Calculated properties

Formula  Space group  Functional  Remark  Result
C11H19NO  P-1  r2SCAN+rVV10  -  electron DOS effective mass 2.8 m_e; effective density of states in the conduction band at room temperature 1.2e+20 cm^-3; gap to the next-higher conduction band 0.30 eV; hole mass 5.6 m_e; effective hole mass for density of states calculations 5.4 m_e; hole effective density of states (Nv) at room temperature 3.2e+20 cm^-3
orthorhombic BaSrAuGe<sub>2</sub>Si  Fmmm  r2SCAN meta-GGA  metallic, and in good metals electrons carry most of the heat  Pugh ratio (K/G) 1.42; longitudinal acoustic velocity 4.26 km s⁻¹; shear wave velocity 2.57 km s⁻¹; v<sub>m</sub> 2.84 km s⁻¹; Debye characteristic temperature 286 K; κ<sub>ph</sub>,min 0.60 W m⁻¹ K⁻¹
rhombohedral Pb<sub>3</sub>EuI<sub>8</sub>  R-3m  r2SCAN+rVV10 shifted to the HSE06 gap  -  refractive index n (λ → ∞) 2.17; high-frequency dielectric constant ε<sub>∞</sub> 4.72; RI at 589 nm 2.27; birefringence in the long-wavelength limit 0.046; birefringence Δn at 589 nm 0.063; direct absorption edge (α = 1 μm⁻¹) 2.78 eV
orthorhombic Sr<sub>2</sub>CoPdO<sub>5</sub>  Cmc2<sub>1</sub>  r2SCAN+U  -  bulk modulus B 79 GPa
tetragonal Ca<sub>2</sub>Ni<sub>3</sub>CuSn<sub>4</sub>  P-4m2  r2SCAN meta-GGA  -  400–700 nm absorption cross section per volume of a sphere in water in the small-particle limit 27 μm²/μm³; 700–1350 nm absorption cross section per volume of a sphere in water in the small-particle limit 6.1 μm²/μm³
monoclinic Y<sub>2</sub>MgRhO<sub>6</sub>  P2<sub>1</sub>/c  HSE06 hybrid DFT  -  calculated bandgap energy 1.7 eV
monoclinic CsAgYBr<sub>5</sub>  C2/c  r2SCAN+rVV10  -  average volume of cesium atoms by Bader partitioning 39.0 Å³; average volume of silver atoms by Bader partitioning 25.4 Å³; average volume of yttrium atoms by Bader partitioning 14.8 Å³; average volume of bromine atoms by Bader partitioning 40.8 Å³
tetragonal indium tantalate (InTaO<sub>4</sub>)  I4<sub>1</sub>md  HSE06 hybrid DFT  -  calculated bandgap energy 4.4 eV
C4H14MnN8O6  P-1  r2SCAN+rVV10  -  m<sub>e</sub>* 5.90 m_e
orthorhombic Cs<sub>3</sub>F<sub>5</sub>  Fdd2  r2SCAN shifted to the HSE06 gap  -  refractive index n (λ → ∞) 1.67; high-frequency dielectric constant ε<sub>∞</sub> 2.77; RI at 589 nm 1.86; birefringence in the long-wavelength limit 0.226; birefringence Δn at 589 nm 0.481; direct absorption edge (α = 1 μm⁻¹) 2.52 eV
monoclinic LaNi<sub>8</sub>P<sub>2</sub>  C2/m  r2SCAN meta-GGA  -  La 5d PDOS at E<sub>F</sub> (states/eV/La atom) 0.35; La 4f PDOS at E<sub>F</sub> (states/eV/La atom) 0.040; Ni 3d PDOS at E<sub>F</sub> (states/eV/Ni atom) 0.62; P 3p PDOS at E<sub>F</sub> (states/eV/P atom) 0.28
Sc8Ru2Ag  Imm2  r2SCAN meta-GGA  -  400–700 nm absorption cross section per volume of a sphere in water in the small-particle limit 14 μm²/μm³; 700–1350 nm absorption cross section per volume of a sphere in water in the small-particle limit 4.4 μm²/μm³
orthorhombic Sr<sub>3</sub>Pd<sub>2</sub>Sn<sub>7</sub>  Cmmm  r2SCAN meta-GGA  -  wavelength of the reflectance dip 470 nm; reflectance at the dip 49 %
tetragonal WNi<sub>12</sub>Sn<sub>3</sub>  P4/mmm  r2SCAN meta-GGA  -  d<sub>NN</sub>(Ni–Ni) 2.50 Å; W–Ni nearest-neighbor distance 2.50 Å; Ni–Sn nearest-neighbor distance 2.58 Å
orthorhombic PtSn<sub>4</sub>  Ccce  r2SCAN meta-GGA  -  optical reflectivity R at 450 nm 68 %; optical reflectivity R at 550 nm 66 %; optical reflectivity R at 633 nm 66 %; optical reflectivity R at 650 nm 66 %
triclinic C<sub>17</sub>H<sub>15</sub>NO<sub>4</sub>  P1  r2SCAN+rVV10  -  m<sub>e</sub>* 8.90 m_e